1. wurtzite MnO (P63mc): r2SCAN net magnetic moment 0.00 μB per atom
2. NaIrS2 (R-3m): r2SCANh theoretical least direct gap 2.16 eV, theoretical band gap with spin-orbit coupling 2.08 eV, density 6.57 g/cm³, energy above competing phases 17 meV/atom
3. triclinic BaSi₃P₂S₄ (P1, #1): HSE06 theoretical band gap 2.33 eV
4. orthorhombic MnNbAsO₂ (Ama2, #40): r2SCAN density 5.49 g/cm³, cohesive energy 5.36 eV/atom
5. tetragonal Cr₃GeN (P4̄2₁m, #113): r2SCAN density 6.41 g/cm³, energy above competing phases 33 meV/atom, cohesive energy 4.14 eV/atom, states at Fermi level 0.47 per eV per atom
6. hexagonal GdMn₃B₂ (P6/mmm, #191): r2SCAN shear modulus 104 GPa, Young's modulus 235 GPa
7. tetragonal Ca₂RhH₅ (P4/nmm, #129): r2SCAN volume 11.7 Å³ per atom
8. NaGdF4 (I41/amd): PBE volume 14.2 Å³ per atom
9. cubic ordered K₀.₈₇₅Li₀.₁₂₅Si (Pa3̄, #205): r2SCAN formation energy -0.17 eV per atom
10. tetragonal OsCl₄ (I4/mmm, #139): r2SCAN+rVV10 net magnetic moment 0.00 μB per atom
11. monoclinic Ba₃Ge₂N₂ (P2₁/m, #11): PBE formation energy -0.61 eV per atom
12. orthorhombic Li₂SiSe₃ (Cmc2₁, #36): HSE06 theoretical band gap 3.28 eV
13. trigonal Na₂HgSe₂ (P3m1, #156): r2SCAN+rVV10 volume 24.6 Å³ per atom
14. tetragonal Rb₂MnCl₄ (I4/mmm, #139): r2SCAN+U+rVV10 fit to orders magnon bandwidth by the fit to orders 13 meV, Curie-Weiss temperature by the fit to orders -135 K, magnon speed by the fit to orders 6.8 km/s
15. orthorhombic SiNCl (Pca2₁, #29): PBE theoretical band gap 5.19 eV
16. tetragonal Ti₂CO (P4/mmm, #123), NM calculation: PBE bulk modulus 242 GPa